Calculated properties

w-AlN, antisite aluminum on the nitrogen sublattice, charge +1, spin 3/2, about C3v symmetry, nucleus: Al with 4 Al at 2.37 to 2.39 Å, part of the defect and with the most spin / DD-PBE0 on HSE06 geometries (remark: the isotropic part lacks core polarization) / ²⁷Al Fermi contact coupling A_iso: 63.3 MHz / axial hyperfine coupling constant b of ²⁷Al with A∥ = a + 2b: -0.67 MHz
α-Al2O3, carbon–nitrogen defect pair (C_O–N_O), charge 0, spin 1/2, about C1 symmetry, nucleus: Al with 5 O at 1.87 to 2.00 Å and 1 C at 2.04 Å, 2.04 Å from the atom with the most spin / r²SCAN on HSE06 geometries (remark: the isotropic part lacks core polarization) / ²⁷Al Fermi contact coupling A_iso: 38.8 MHz / axial hyperfine coupling constant b of ²⁷Al with A∥ = a + 2b: 6.04 MHz